Formula, Symmetry, System, Functional, Computed G₀W₀ quasiparticle gap to which the spectrum is aligned [eV], observed
MgBO2F, #61, "gap: G0W0, wavelength: 150, thickness: 500", G0W0@r2SCAN, 10.78, -
In2Te3, Cc, "gap: G0W0, wavelength: 589, thickness: 500", G0W0@r2SCAN, 1.50, "In2Te3 (F-43m): band gap = 1.04 eV (298 K, indirect)"
HgSrSb2O7, #74, "gap: G0W0, wavelength: 589, thickness: 500", G0W0@r2SCAN, 3.23, -